First-principles data

Q: What does r2SCAN, for the best-conducting or the mean polarisation give for Al2Sr3Ge2 (Immm, orthorhombic)?
A: The ħω at interband Im ε = 1 (best-conducting or mean polarization) is 0.74 eV and the first plasmon energy E_p (best-conducting or mean polarisation) is 0.69 eV.

Q: What does r2SCAN give for In3Sr7O2 (I4/mmm, tetragonal)?
A: The crystal density is 4.31 g/cm3, the formation energy ΔE_cp relative to the most competing phases is 80 meV per atom, the atomization energy per atom is 3.35 eV per atom and the N(E_F) is 0.58 per eV per atom.

Q: What does DD-r2SCANH with spin-orbit coupling give for Cu3PSe2S2 (Pmn21, orthorhombic)?
A: The calculated band gap is 1.4 eV.

Task: estimate the r2SCAN result for Fe5Ga2Si (I4/mmm).
Answer: maximum atomic magnetic moment μ_max 2.62 μ_B, spontaneous magnetization 0.00 T, abs(P(E_F)) 0.00 % and energy gain of the FM state over the most stable alternative spin configuration -37 meV per magnetic atom